V3Ta2CN4 (space group P3m1, No. 156) / DFT-PBEsol / frequency of the lowest Γ-point optical mode (negative values denote imaginary frequencies): 112.9 cm^-1 / phonon-limited basal-plane resistivity at 300 K: 23.18 uOhm cm / c-axis resistivity due to electron-phonon scattering at 300 K: 203.7 uOhm cm / electron-phonon coupling parameter: 0.248 / 300 K electron mean free path: 5.881 nm
2H-tungsten ditelluride, -1.6% uniaxial strain along [0001] / vdW-DF-cx / frequency of the lowest Γ-point optical mode (negative values denote imaginary frequencies): 21.60 cm^-1
Cu3Hf (space group Pm-3m, No. 221) / DFT-PBEsol / frequency of the lowest Γ-point optical mode (negative values denote imaginary frequencies): 62.88 cm^-1
Ni2CoPt6Cd3 (space group C2/m, No. 12) / DFT-PBEsol / frequency of the lowest Γ-point optical mode (negative values denote imaginary frequencies): 49.13 cm^-1
ZrLu2O5 (space group C2/c, No. 15) / SevenNet-l3i5 (machine-learned potential) / frequency of the lowest Γ-point optical mode (negative values denote imaginary frequencies): 87.46 cm^-1
B33 TiNi (space group Cmcm, No. 63), -1% biaxial strain in the (001) plane / DFT-PBEsol / frequency of the lowest Γ-point optical mode (negative values denote imaginary frequencies): 157.2 cm^-1
delafossite CuScO2 (space group R-3m, No. 166), -2.4% uniaxial strain along [1-100] / DFT (r2SCAN) / frequency of the lowest Γ-point optical mode (negative values denote imaginary frequencies): 137.6 cm^-1 / one-third of the trace of the high-frequency dielectric tensor: 5.552 / static refractive index n(0) averaged over directions: 2.356
ReNbS3Se (space group P3m1, No. 156) / rVV10 / frequency of the lowest Γ-point optical mode (negative values denote imaginary frequencies): 26.57 cm^-1
Bi2ScO4Br (space group P4/mmm, No. 123) / PET-MAD-S 1.6 (machine-learned potential) / frequency of the lowest Γ-point optical mode (negative values denote imaginary frequencies): 47.92 cm^-1
Y2CN2O2 (space group P-3m1, No. 164), +4.5% shear strain between [11-20] and [1-100] / DFT (r2SCAN) / frequency of the lowest Γ-point optical mode (negative values denote imaginary frequencies): 119.8 cm^-1 / one-third of the trace of the high-frequency dielectric tensor: 3.801 / static refractive index n(0) averaged over directions: 1.950
GaAl2Zn6V3 (space group C2/m, No. 12), -2.25% biaxial strain in the (001) plane / DFT-PBEsol / frequency of the lowest Γ-point optical mode (negative values denote imaginary frequencies): 122.2 cm^-1
ZnMoO4 (space group P2/c), -4.5% biaxial strain in the (100) plane / DFT (r2SCAN) / frequency of the lowest Γ-point optical mode (negative values denote imaginary frequencies): 107.0 cm^-1
calcite calcium carbonate (space group R-3c, No. 167), at 5 GPa / DFT-PBEsol / frequency of the lowest Γ-point optical mode (negative values denote imaginary frequencies): 57.87 cm^-1
AuCu4Lu (space group F-43m, No. 216) / DFT (r2SCAN) / frequency of the lowest Γ-point optical mode (negative values denote imaginary frequencies): 92.69 cm^-1
ordered BeZn0.5Cd0.5Se2 (space group I-4, No. 82) / DFT (r2SCAN) / frequency of the lowest Γ-point optical mode (negative values denote imaginary frequencies): 72.70 cm^-1
SrCu2 (space group I41/amd) / hybrid DFT (HSE06) / frequency of the lowest Γ-point optical mode (negative values denote imaginary frequencies): 81.72 cm^-1